crystal, case, method, remark, result
clean (001)-oriented C54 TiSi2 surface, "surface Ti atom (bonded to 7 Si, and to O of the adsorbate; 0.1 Å below the adsorbate-free surface's top heavy atom) beside reacted O3 (split into 3 × O (on Si and Ti)), coverage 0.64 per nm²", RPBE ΔSCF on r²SCAN+rVV10 geometries, "its lab check passed, but had no case like this; the thin slab distorts; the surface is metastable, as it has a lower form; its calibration, in a metal, may not carry over; other products may be lower", "Ti 2p3/2 binding energy (referenced to the Fermi level, calibrated to one measured line) 453.75 eV"
diamond-cubic germanium, "Se substitutional (Se_Ge), charge +1, 1 unpaired electron, no free-carrier scattering", r²SCAN + T-matrix and Boltzmann transport, this method missed its lab check on dopants that give free carriers; leaves out scattering by the defect's spin or reorientation; sensitive to a small gap between the defect's levels, defect concentration at which κ_latt(300 K) is 10% below its defect-free value 1.1e+19 cm^-3; defect concentration at which κ_latt(300 K) is 50% below its defect-free value 1.8e+20 cm^-3
Pca2_1 HfO2 (011) slab in vacuum (8 cation layers), "polar axis c, with 1 × (F⁻ added on the positive face and O replaced by F on the negative face) per 37 Å² cell", r²SCAN+rVV10, not checked against measurements, relative change in interlayer spacing from the bulk value for cation layers 7 and 8 (layer 1 at the positive face of the polarisation) -9.7 %
aqueous cleavage of the Si-O bond of Si(C2H5)(OH)2-OSiH3 (a cluster model of a low-k film or a silane's monolayer) by HF, "3 further explicit waters, etchant at 1 mol/L, associative path", LC-ωPBE-D3(BJ)/SMD//B3LYP-D4, this method missed its lab check; the change with temperature is unreliable, per-bond log10 TST rate (rate in s⁻¹) for 1 M etchant at T = 80 °C 0.4
isolated Cu adatom on Cu(100) with 0.25 ML N, -, RPBE, not checked against measurements; the added element's arrangement is assumed, activation energy for adatom hopping along the easiest direction 0.692 eV
amorphous Ta2O5 surface with an OH density of 4.7 nm⁻², "reaction O-H* + Ru(dmpd)2 → O-Ru(dmpd)* + Hdmpd (Ru(dmpd)2 = bis(2,4-dimethylpentadienyl)ruthenium), 1.27 nm² cell", rev-vdW-DF2//r²SCAN+rVV10, r2SCAN+rVV10 missed its lab check on barriers; a higher saddle may lie on the way; one patch of a glass that a learned potential made; the slab has a lower form, activation barrier from the adsorbed state 0.47 eV; apparent activation energy relative to the separated reactants -0.64 eV
HfO2/nitrided SiO2 bilayer on a (001)-oriented silicon substrate, O atom (bonded to 2 Si at 1.65 to 1.67 Å with an angle of 145°; 3.5 Å from the defect's centre; 1.2 Å into the amorphous SiO2 from the Si/SiO2 interface at the channel's lower face) at a Si dangling bond (backed by three Si) (charge +1; 0.8 Å into the Si from the Si/SiO2 interface at the channel's lower face) in a stack, r²SCAN ΔSCF on HSE06 geometries, atoms' shifts narrowly missed their lab check; one small model of the interface, "O 1s XPS peak shift on the binding-energy scale, measured from the mean position inside the defect-free amorphous SiO2 covering the top of the channel -0.33 eV"
bromellite (beryllia), "Li atom occupying a Be lattice site (Li_Be), charge -1, no free-carrier scattering, 1e20 defects/cm³", PBEsol (partly with r²SCAN force constants) + T-matrix and Boltzmann transport, the same calculation in r2SCAN missed its lab check on dopants that give free carriers; the defect's scattering is probably a little low, "κ_L (⊥ c, 300 K) 242 W/m-K; c-axis lattice thermal conductivity κ_L at 300 K 250 W/m-K"